DFT-r2SCAN predicts that the point defect Al_Zr in monoclinic O2Zr (charge state -1) has an O Bader charge (mean of 3 atoms, 1.9 Å from defect centre) of -1.39 e, an O Bader charge (one atom, 2.0 Å from the defect center) of -1.43 e, an O Bader charge (mean of 2 atoms, 2.1 Å from defect centre) of -1.41 e, an O Bader charge (one atom, 2.8 Å from the defect center) of -1.30 e, a Zr Bader charge (one atom, 3.1 Å from the defect center) of 2.65 e and a Zr Bader charge (one atom, 3.3 Å from the defect center) of 2.65 e.
r²SCAN on r²SCAN+rVV10 geometries predicts that a surface O atom (bonded to Si, and to Sn of the adsorbate; 0.4 Å below the adsorbate-free surface's top heavy atom) beside the adsorbed product of the step O-Sn(NMe2)3* → O-SnH(NMe2)2* + MeN=CH2 (earlier: Sn(NMe2)4 binds at O-H and loses NMe2 as HNMe2) on SiO2(101) (α-cristobalite, single SiOH: 4.9 nm⁻²) (areal coverage of 0.61 per square nanometer) (remark: the product may have lower forms) has a ground-state QTAIM charge of O of -1.49 e and a Bader atomic charge q(O) in the core-hole final state, hole charge counted of -0.84 e.
r²SCAN on r²SCAN+rVV10 geometries gives a surface O atom (bonded to H and Al, and to B of the adsorbate; 0.5 Å below the adsorbate-free surface's top heavy atom) beside reacted B2H6 (rearranged) on non-crystalline Al2O3 carrying 7.2 OH per nm² of surface (areal coverage of 0.90 per square nanometer) (remark: one small patch, and a learned potential made the glass; the surface is metastable, as it has a lower form; other products may be lower) a ground-state QTAIM charge of O of -1.48 e and a Bader atomic charge q(O) in the core-hole final state, hole charge counted of -0.91 e.
DFT-r2SCAN gives the point defect Ga_Hf in HfO4Zr in Pc (polar orthorhombic phase, Hf and Zr in alternate (001) planes, charge -1, atom: O with 1 Ga at 2.10 Å, 2 Zr at 2.11 to 2.26 Å and 1 Hf at 2.29 Å, 2.1 Å from the defect) an O Bader charge q (ground state) of -1.34 e and a change in O Bader charge relative to the perfect crystal of 0.01 e.
r²SCAN on r²SCAN+rVV10 geometries gives a surface O atom (bonded to Zn and Ga, and to Si of the adsorbate; 0.5 Å below the adsorbate-free surface's top heavy atom) beside reacted trisilylamine (split into H8NSi3 (on O) and H (on Ga)) on non-crystalline InGaZnO4 carrying 6.9 OH per nm² of surface (areal coverage of 0.86 per square nanometer) (remark: one small patch, and a learned potential made the glass; the surface is metastable, as it has a lower form; other products may be lower) a ground-state QTAIM charge of O of -1.48 e and a Bader atomic charge q(O) in the core-hole final state, hole charge counted of -0.88 e.
DFT-r2SCAN gives Ge on Ga's site next to interstitial O in β-Ga2O3 in C2/m (charge -1, on the Ga site with 4 O at 1.84 to 1.87 Å) an O Bader charge (one atom, 2.9 Å from the defect center) of -1.30 e, an O Bader charge (mean of 2 atoms, 3.0 Å from defect centre) of -1.29 e, a Ga Bader charge (one atom, 3.0 Å from the defect center) of 1.99 e, a Ga Bader charge (one atom, 3.4 Å from the defect center) of 1.91 e, an O Bader charge (one atom, 3.5 Å from the defect center) of -1.30 e and a Ga Bader charge (mean of 2 atoms, 3.7 Å from defect centre) of 2.00 e.
DFT-r2SCAN predicts that the point defect C_i in monoclinic HfO2 in P2_1/c (charge +4, atom: O with 1 C at 1.39 Å and 3 Hf at 2.22 to 2.81 Å, 1.4 Å from the defect) has an O Bader charge q (ground state) of -1.27 e and a change in O Bader charge relative to the perfect crystal of 0.02 e.
r²SCAN on r²SCAN+rVV10 geometries gives an O atom (bonded to C) of gaseous trifluoroacetic acid (CF3COOH) (isolated molecular species) a ground-state QTAIM charge of O of -1.14 e and a Bader atomic charge q(O) in the core-hole final state, hole charge counted of -0.62 e.
DFT-r2SCAN gives a nearest-neighbor Ga_In–N_O pair in c-In2O3 (q = -1, In site (6 × O, 2.18 Å)) an O Bader charge (one atom, 2.2 Å from the defect center) of -1.29 e, an O Bader charge (one atom, 2.3 Å from the defect center) of -1.30 e, an O Bader charge (mean of 2 atoms, 2.5 Å from defect centre) of -1.29 e, an In Bader charge (mean of 2 atoms, 2.6 Å from defect centre) of 1.86 e, an In Bader charge (one atom, 2.8 Å from the defect center) of 1.85 e and an O Bader charge (one atom, 3.1 Å from the defect center) of -1.29 e.
DFT-r2SCAN gives an O atom (bonded to 4 Hf at 2.12 to 2.40 Å; 4.1 Å into the monoclinic HfO2(010) from the electrode's outer plane) in a stack of monoclinic HfO2(010) between Mo(110) electrodes (remark: one small model of the interface) a ground-state QTAIM charge of O of -1.38 e and a change in the atom's electron count on creating its core hole, for bands within about 1 eV of the Fermi level of 0.00.